Calculated properties

Eu4MgC3P2 (space group I-4m2, No. 119); r²SCAN; calculated density: 5.92 g/cm³; E_hull (compound itself excluded from the hull): 157 meV atom⁻¹; E_coh: 4.62 eV per atom; DOS(E_F): 0.43 per eV per atom
Hf2ZrC2N (space group P4/nmm, No. 129); GGA-PBEsol; bulk modulus: 255 GPa
V5O8(PO4)3 (space group P4/n, No. 85); r²SCAN; bulk modulus: 42 GPa
ZnSc2Se4 spinel; an optimally tuned hybrid (PBE-based); tuned SR EXX fraction: 34.7 %; second central moment of the Wannier function used in the tuning procedure: 2.49 Å²
GdSn2TaV8O28 (space group P21/c); r²SCAN; bulk modulus: 36 GPa
(10-12)-oriented Mg3Mo4N8 surface (space group P63/mmc, No. 194); r²SCAN; surface energy σ: 1.98 J m⁻²
BaCo3O6 (space group Cmcm, No. 63); r²SCAN+rVV10; bulk modulus: 128 GPa
Ca2Pd (space group P-62m), (0001) surface; r²SCAN; surface energy σ: 0.60 J m⁻²
Mg2GaAlAs2Te2 (space group Pm); r²SCAN+rVV10; formation energy from the elements: -0.67 eV per atom
TiMo2Au (space group P4/nmm, No. 129); r²SCAN; calculated density: 11.29 g/cm³; E_hull (compound itself excluded from the hull): 3 meV atom⁻¹; E_coh: 5.11 eV per atom; DOS(E_F): 0.37 per eV per atom
Sc5Pd4Pt5ZnSn4 (space group I-4, No. 82), point defect He_i; r²SCAN (remark: in a cell of 19 atoms); binding energy for single-He insertion: -0.97 eV; ΔV on adding one He atom: 3.3 Å3
BaLa3Ga4 (space group Pmmm, No. 47); r²SCAN+rVV10; bulk modulus: 35 GPa
Sr2PtO4 (space group Pbca, No. 61), gap: HSE06, wavelength: 589, thickness: 500; r²SCAN; calculated Kane energy E_P of the lowest direct interband transition: 0.00 eV
K2TiO2(O2) (space group Pbcn, No. 60); HSE; net magnetic moment μ: 0.00 μB/atom
Ti2Mn2GeAs (space group Pmc21, No. 26); r²SCAN; net magnetic moment μ: 0.81 μB/atom
K3Mo2O8 (space group C2/m); r²SCAN+U; calculated E_gap: 1.32 eV
(21-30)-oriented 4H-SiC surface (space group P63mc, No. 186); r²SCAN; surface energy σ: 3.14 J m⁻²; vs lab value: SiC (phase not stated): mean surface energy = 2.8 J/m² (ceramic)
HfZr2P (space group P42/n), (210) surface; r²SCAN; surface energy σ: 2.01 J m⁻²
(100)-oriented K4Hf3Ti9N16 surface (space group P4mm, No. 99); r²SCAN; surface energy σ: 1.32 J m⁻²
CsMg3PTe2 (space group P42/mmc, No. 131); r²SCAN; calculated density: 3.52 g/cm³; E_hull (compound itself excluded from the hull): 124 meV atom⁻¹; E_coh: 2.93 eV per atom
Mg3NiO4 (space group Pm-3m, No. 221); r²SCAN+U+rVV10; calculated density: 4.41 g/cm³; E_hull (compound itself excluded from the hull): -5 meV atom⁻¹
Mg4TiMo3O12 (space group Cm, No. 8); r²SCAN; calculated density: 4.76 g/cm³; E_hull (compound itself excluded from the hull): 25 meV atom⁻¹; E_coh: 5.79 eV per atom
ScTa4Ge3 (space group I4/mcm, No. 140); r²SCAN; net magnetic moment μ: 0.00 μB/atom
Mg24Zn4CrV3O32 (space group Fmmm, No. 69); r²SCAN+U; calculated volume deformation potential a_V of the bandgap: -2.94 eV; bandgap shift per unit pressure: 17.1 meV per GPa; magnetic moment increase Δμ/μ under 1% tensile volumetric strain: 0.11 %